InGa2N3 (0 1 0) surface in Cm, 5.0 Å film / GGA-PBE / electron affinity (EA): 4.46 eV
Sb4SSeTe4 in Pm, two-dimensional crystal, 1 layer / PBE+D3(BJ) (remark: doubtful) / electron affinity (EA): 4.69 eV
CdInAlO4 (11-20) surface in R3m, 5.0 Å film / PBEsol+D3(BJ) / electron affinity (EA): 4.72 eV
HfZrO4 (hafnium zirconate) in Pmmn, (1 0 0) slab, 3.6 Å film / GGA-PBE / electron affinity (EA): 2.56 eV
Al2SeS, arsenic dopant on a sulfur site in a sheet, 1 in 8 / LDA / electron affinity (EA): 5.27 eV
Ruddlesden-Popper Ba2PbO4 in I4/mmm, (001) surface, 6.7 Å film / GGA-PBE / electron affinity (EA): 2.30 eV
1T-PtSSe, two-dimensional crystal, 1 layer / GGA-PBEsol (remark: doubtful) / electron affinity (EA): 4.84 eV
MoSe2 (molybdenum(IV) selenide), two-dimensional crystal / HSE / electron affinity (EA): 3.89 eV
corundum-type gallium sesquioxide (0001) surface, 9.0 Å film / HSE06@PBE / electron affinity (EA): 3.64 eV [experiment: Ga2O3 (C2/m): electron affinity 4 eV]
CsI3 (caesium triiodide) in Pnma, (0 1 0) slab, 13.6 Å film / SCAN / electron affinity (EA): 3.78 eV
In3PAs2 (1 0 0) surface in Imm2, 4.3 Å film / GGA-PBE / electron affinity (EA): 3.46 eV
SnBiSbTe4, two-dimensional crystal / GGA-PBEsol / electron affinity (EA): 4.44 eV
VOCl (vanadium oxymonochloride) in Pmmn, two-dimensional crystal, 2 layers / PBE+U / electron affinity (EA): 4.72 eV
CdSiN2 (11-20) surface in R3m, 9.5 Å film / GGA-PBE / electron affinity (EA): 4.67 eV
Na3I2Br (11-20) surface in P-6m2, 8.6 Å film / GGA-PBEsol / electron affinity (EA): 2.59 eV
GeSc2Se2Te2 (1 0 0) surface in Imm2, 8.3 Å film / HSE / electron affinity (EA): 3.68 eV
CdZnSeTe (11-20) surface in P3m1, 8.6 Å film / GGA-PBEsol / electron affinity (EA): 3.89 eV
BeZnO2 in I-42d, (110) surface, 9.1 Å film / LDA / electron affinity (EA): 4.03 eV
CdAsO3, two-dimensional crystal / rSCAN / electron affinity (EA): 6.04 eV
In2GaP3 (0 1 0) surface in Imm2, 6.1 Å film / GGA-PBEsol / electron affinity (EA): 4.52 eV
InGaNAs (11-20) surface in R3m, 7.6 Å film / r²SCAN / electron affinity (EA): 4.49 eV
In2AlP2As in P3m1, (11-20) surface, 6.2 Å film / PW91 / electron affinity (EA): 4.57 eV
HfSe3 (hafnium triselenide), two-dimensional crystal / GGA-PBE / electron affinity (EA): 5.01 eV
SrF2 (strontium difluoride), thin film exposing the (110) face, about 8 Å thick, with Ba for the outermost Sr / GGA-PBE / electron affinity (EA): 0.77 eV